Formula; Symmetry; Case; Theory; Result; expt.
CaMgZnP2 (01-11); No. 156; -; r²SCAN; surface energy 0.60 J/m²; -
LaNi6Ge4 (10-10); No. 187; no spin; r²SCAN; surface energy 1.53 J/m²; -
ZrSiO4; I41/amd; -; an optimally tuned hybrid (PBE-based, with a spin-orbit correction); calculated excess of the least direct gap over the band gap, by the optimally tuned hybrid 0.32 eV; -
BaLaPd2Sb2; No. 164; -; PBEsol; formation energy -1.04 eV per atom; -
Sc2MoO6; No. 136; -; HSE06; calculated band gap 3.08 eV; -
Al2O3; Pbcn; V on Al's site; the study of a defect (r2SCAN, against HSE06's band edges); defect's formation energy in mid-gap, under the growth that favours it 1.01 eV; -
Pd4Cu5Al; No. 2; -; r2SCAN+rVV10; "elongation of the equilibrium shape 1; flatness of the equilibrium shape 1.014; share of the equilibrium shape on its main form of face 16 %; mean surface energy of the equilibrium shape 1.95 J/m²; formation energy of a 5 nm particle -0.104 eV per atom; sphericity of the equilibrium shape 0.94"; -
PtS2; No. 166; -; r2SCAN+D4; formation energy -0.44 eV per atom; PtS2 (P-3m1): formation enthalpy -108.8 kJ/mol